{"compound": "clinopyroxene MgGeO3", "space_group": "C2/c", "system": "(001) surface, 7.6 Å film", "method": "PBEsol", "nearest-neighbor distance averaged over all atoms [Å]": 1.802, "z_max − z_min of the slab's atomic positions [Å]": 6.454, "smallest interatomic separation [Å]": 1.709}
{"compound": "NbLaBa2O6 (010) surface", "space_group": "C2/m, monoclinic", "system": "9.2 Å film", "method": "PBE", "nearest-neighbor distance averaged over all atoms [Å]": 2.171, "z_max − z_min of the slab's atomic positions [Å]": 8.654, "smallest interatomic separation [Å]": 1.859}
{"compound": "LiNa3S4 (11-20) surface", "space_group": "P-6m2, hexagonal", "system": "6.5 Å film", "method": "PBEsol", "nearest-neighbor distance averaged over all atoms [Å]": 2.401, "z_max − z_min of the slab's atomic positions [Å]": 4.511, "smallest interatomic separation [Å]": 2.149}
{"compound": "AlGaInN3 (001) surface", "space_group": "P2_1, monoclinic", "system": "9.8 Å film", "method": "PBEsol", "nearest-neighbor distance averaged over all atoms [Å]": 1.902, "z_max − z_min of the slab's atomic positions [Å]": 8.468, "smallest interatomic separation [Å]": 1.792}
{"compound": "NaLi6Sc", "space_group": "R-3m", "system": "(10-10) surface, 5.8 Å film", "method": "PBEsol", "nearest-neighbor distance averaged over all atoms [Å]": 2.929, "z_max − z_min of the slab's atomic positions [Å]": 5.825, "smallest interatomic separation [Å]": 2.758}
{"compound": "1T-SnSe2", "space_group": "P-3m1, trigonal", "system": "isolated sheet, 5 layers", "method": "PBE+D3(BJ)", "nearest-neighbor distance averaged over all atoms [Å]": 2.731, "distance between the outermost atomic planes [Å]": 27.25, "mean spacing of neighbouring layers [Å]": 6.015}
{"compound": "NiPdSi2 (100) surface", "space_group": "Pmn2_1, orthorhombic", "system": "10.2 Å film", "method": "PBEsol", "nearest-neighbor distance averaged over all atoms [Å]": 2.297, "z_max − z_min of the slab's atomic positions [Å]": 8.384, "smallest interatomic separation [Å]": 2.204}
{"compound": "Td-WTe2", "system": "isolated sheet, 1 layer", "method": "PBE+D3(BJ)", "nearest-neighbor distance averaged over all atoms [Å]": 2.748, "distance between the outermost atomic planes [Å]": 4.197, "lattice parameter a [Å]": 3.452, "lattice parameter b [Å]": 6.265}